Task: estimate the hybrid DFT (HSE06) result for Ti2NbSb in P4/mmm.
Answer: bulk modulus B$_0$ 146 GPa

Task: estimate the PET-OMat-S (machine-learned potential) result for CdIn$_2$SnAs$_2$P$_2$ in Fmm2.
Answer: bulk modulus B$_0$ 51 GPa